With PW6B95-D3(BJ)//ωB97X-D3(BJ), we obtain for the gas-phase reaction SiH<sub>3</sub>CH<sub>3</sub> + H<sub>2</sub> → SiH<sub>4</sub> + CH<sub>4</sub> a reaction enthalpy at 298 K of -18.6 kJ/mol. With CCSD(T)//ωB97X-D3(BJ), we obtain for the vapor-phase conversion of RuH<sub>2</sub>F<sub>3</sub> and SiH<sub>4</sub> into RuH<sub>3</sub>F<sub>2</sub> and SiH<sub>3</sub>F by exchange of ligands (remark: not checked against measurements; a species has a lower, rearranged form; a species is a high-lying doublet, not what would really form) a reaction enthalpy at 298 K of -262.2 kJ/mol. Calculations on the gas-phase reaction Ir(NH<sub>2</sub>)F<sub>5</sub> + NH<sub>3</sub> → Ir(NH<sub>2</sub>)<sub>2</sub>F<sub>4</sub> + HF with ωB97M-V//ωB97X-D3(BJ) (remark: this method missed its lab check on transition metals' reaction enthalpies; strong spin-orbit coupling is left out) yield a reaction enthalpy at 298 K of -81.2 kJ/mol, a Gibbs energy of reaction at 100 °C and 1 bar of -76.7 kJ/mol, a Gibbs energy of reaction at 200 °C and 1 bar of -75.8 kJ/mol, a Gibbs energy of reaction at 300 °C and 1 bar of -75.3 kJ/mol and a Gibbs energy of reaction at 400 °C and 1 bar of -74.9 kJ/mol. Calculations on the gas-phase abstraction Rh(CH3NC(CH3)NCH3)(CO)<sub>2</sub> + F → Rh(CH<sub>3</sub>NC(CH<sub>3</sub>)NCH<sub>2</sub>)(CO)<sub>2</sub> + HF (Me-amd: N,N'-dimethylacetamidinate) with PBE0-D3(BJ)//ωB97X-D3(BJ) (remark: the same calculation in ωB97M-V missed its lab check on transition metals' reaction enthalpies) yield a reaction enthalpy at 298 K of -205.3 kJ/mol.